Within HSE06, Co3NiGeSi3 (R3) is found to have a mean density of states in a window of roughly ±0.2 eV centred on E_F of 0.270 states/eV per atom. scandium hafnium aluminum carbide (Sc₃HfAl₂C₂) (P3m1) was studied in LAK, where its mean density of states in a window of roughly ±0.2 eV centred on E_F equals 0.426 states/eV per atom. Within r²SCAN, intermetallic Ti₃Co₂Ag₃ (P6̄2m) is found to have a mean density of states in a window of roughly ±0.2 eV centred on E_F of 0.538 states/eV per atom. ZnRh2In (Fm-3m) (on the lattice of LiRh2In) was studied in r²SCAN, where its mean density of states in a window of roughly ±0.2 eV centred on E_F equals 0.306 states/eV per atom. intermetallic InCu₄Sn (F4̄3m) was studied in PBEsol, where its mean density of states in a window of roughly ±0.2 eV centred on E_F equals 0.234 states/eV per atom. Within r2SCAN+rVV10, YNi2B2 (C2/c) is found to have a mean density of states in a window of roughly ±0.2 eV centred on E_F of 0.433 states/eV per atom. Within HSE06, MoAl (P63/mmc) is found to have a mean density of states in a window of roughly ±0.2 eV centred on E_F of 0.485 states/eV per atom and an average band velocity magnitude at E_F of 7.339 10⁵ m/s. Within PBEsol, intermetallic TaAgAl (I4mm) (on the lattice of TaPtAl) is found to have a mean density of states in a window of roughly ±0.2 eV centred on E_F of 0.453 states/eV per atom, an average band velocity magnitude at E_F of 4.447 10⁵ m/s, a direction-averaged ω_p of 4.206 eV, an unscreened plasma energy in the basal plane of 4.723 eV, an intraband plasma frequency ω_p (E ∥ c) of 2.908 eV and an orientation-averaged ρλ product of 13.96 10⁻¹⁶ Ω m². copper gallium nitride (Cu₆Ga₂N) (Fm3̄m) was studied in r²SCAN (remark: doubtful), where its mean density of states in a window of roughly ±0.2 eV centred on E_F equals 0.385 states/eV per atom. Fe2CrCSn (P4/mmm) was studied in r2SCAN+rVV10, where its mean density of states in a window of roughly ±0.2 eV centred on E_F equals 0.659 states/eV per atom, its degree of spin polarisation around E_F equals -23.99 % and its largest local spin magnetic moment μ_spin equals 2.523 μB. intermetallic Au₆LiAg (Cmmm) (+1.5% uniaxial strain along [010], other dimensions held) was studied in HSE06, where its mean density of states in a window of roughly ±0.2 eV centred on E_F equals 0.236 states/eV per atom, its energy relative to the unstrained structure equals 1.694 meV per atom and its longitudinal stress in uniaxial tension (+) or compression (−) equals 2.013 GPa. Within HSE06, intermetallic Co₂PtNi₂ (C2/m) is found to have a mean density of states in a window of roughly ±0.2 eV centred on E_F of 0.345 states/eV per atom, a degree of spin polarisation around E_F of -38.33 % and a largest local spin magnetic moment μ_spin of 2.324 μB. Within LDA, lanthanum tin selenide (La₄SnSe₃) (I4/mmm) (+1.6% uniaxial strain along [100]) is found to have a mean density of states in a window of roughly ±0.2 eV centred on E_F of 0.410 states/eV per atom. intermetallic MgTaRh₂ (I4/mmm) was studied in r²SCAN, where its mean density of states in a window of roughly ±0.2 eV centred on E_F equals 0.344 states/eV per atom, its average band velocity magnitude at E_F equals 5.681 10⁵ m/s, its direction-averaged ω_p equals 4.490 eV, its unscreened plasma energy in the basal plane equals 2.127 eV, its intraband plasma frequency ω_p (E ∥ c) equals 7.172 eV and its orientation-averaged ρλ product equals 14.85 10⁻¹⁶ Ω m². La2RuCuC (P4/mmm) was studied in r²SCAN, where its mean density of states in a window of roughly ±0.2 eV centred on E_F equals 0.504 states/eV per atom, its direction-averaged ω_p equals 4.306 eV, its unscreened plasma energy in the basal plane equals 3.722 eV, its intraband plasma frequency ω_p (E ∥ c) equals 5.283 eV, its orientation-averaged ρλ product equals 15.49 10⁻¹⁶ Ω m² and its ρλ perpendicular to the c-axis equals 19.48 10⁻¹⁶ Ω m². ordered Sn₀.₁₂₅Ge₀.₁₂₅Si₀.₇₅ (P3m1) was studied in GFN1-xTB (tight binding), where its mean density of states in a window of roughly ±0.2 eV centred on E_F equals 0.094 states/eV per atom. Within r²SCAN, intermetallic Ta₅Al (Cmmm) is found to have a mean density of states in a window of roughly ±0.2 eV centred on E_F of 0.931 states/eV per atom. iron vanadium fluoride (FeVF₆) (Fm3̄m) (on the lattice of FeNbF6) was studied in r²SCAN (remark: doubtful: the cells may be in different spin or electronic states, so their differences needn't come from the stated change), where its mean density of states in a window of roughly ±0.2 eV centred on E_F equals 1.506 states/eV per atom and its degree of spin polarisation around E_F equals 35.66 %. Within SG4, intermetallic Sc₂ZrGa (P4/mmm) is found to have a mean density of states in a window of roughly ±0.2 eV centred on E_F of 0.949 states/eV per atom, an average band velocity magnitude at E_F of 2.786 10⁵ m/s, a direction-averaged ω_p of 3.808 eV, an unscreened plasma energy in the basal plane of 4.193 eV, an orientation-averaged ρλ product of 12.39 10⁻¹⁶ Ω m² and a ρλ perpendicular to the c-axis of 10.49 10⁻¹⁶ Ω m². intermetallic BaIrGa₂ (R3̄m) was studied in r²SCAN, where its mean density of states in a window of roughly ±0.2 eV centred on E_F equals 0.645 states/eV per atom, its average band velocity magnitude at E_F equals 5.278 10⁵ m/s, its direction-averaged ω_p equals 4.977 eV, its unscreened plasma energy in the basal plane equals 5.899 eV, its intraband plasma frequency ω_p (E ∥ c) equals 2.171 eV and its orientation-averaged ρλ product equals 12.54 10⁻¹⁶ Ω m². Within r2SCAN+SOC, intermetallic Ti₃IrGa₅ (P6̄2m) is found to have a mean density of states in a window of roughly ±0.2 eV centred on E_F of 0.627 states/eV per atom. ordered IrIn₀.₅Al₀.₅ (P4/mmm) was studied in MS2, where its mean density of states in a window of roughly ±0.2 eV centred on E_F equals 0.327 states/eV per atom and its average band velocity magnitude at E_F equals 7.227 10⁵ m/s. Within LDA, intermetallic TiMo₇ (P4/mmm) (-3% biaxial strain in the (001) plane, other dimensions held) is found to have a mean density of states in a window of roughly ±0.2 eV centred on E_F of 0.485 states/eV per atom. ordered Ge₁.₅Si₁.₅C (Pmm2) (at 4.5 GPa) was studied in LDA, where its mean density of states in a window of roughly ±0.2 eV centred on E_F equals 0.087 states/eV per atom. HgAu₂GeTe₄ (I4̄2m) was studied in r²SCAN, where its mean density of states in a window of roughly ±0.2 eV centred on E_F equals 0.106 states/eV per atom. omega-phase Nb was studied in HSEsol, where its mean density of states in a window of roughly ±0.2 eV centred on E_F equals 0.807 states/eV per atom and its average band velocity magnitude at E_F equals 5.493 10⁵ m/s. Within OFR2, L12 Pd3Au (Pm-3m) is found to have a mean density of states in a window of roughly ±0.2 eV centred on E_F of 1.284 states/eV per atom. iron silicide (FeSi) (Pm3̄m) (+2% biaxial strain in the (001) plane) was studied in MVS, where its mean density of states in a window of roughly ±0.2 eV centred on E_F equals 0.426 states/eV per atom. intermetallic ZnAu₂Sn (Fm3̄m) was studied in vdW-DF-cx, where its mean density of states in a window of roughly ±0.2 eV centred on E_F equals 0.381 states/eV per atom and its average band velocity magnitude at E_F equals 11.63 10⁵ m/s. Within LDA, WTaSe₃S (Pm) (-1.5% biaxial strain in the (001) plane) is found to have a mean density of states in a window of roughly ±0.2 eV centred on E_F of 0.556 states/eV per atom. Within HSE06, intermetallic WTi₅ (R32) is found to have a mean density of states in a window of roughly ±0.2 eV centred on E_F of 0.956 states/eV per atom. PbGe₃Si (Imm2) (on the lattice of SnGe3Si) was studied in LDA, where its mean density of states in a window of roughly ±0.2 eV centred on E_F equals 0.049 states/eV per atom.